{"compound": "Ba3CdF8", "space_group": "Pm", "system": "potassium substitutional on barium (KBa) (site 1 of 3), 1 in 6", "method": "PBE+D3(BJ)", "theoretical widest DOS gap near the Fermi level E_F [eV]": 5.152, "theoretical E_LUMO − E_HOMO [eV]": 0.000}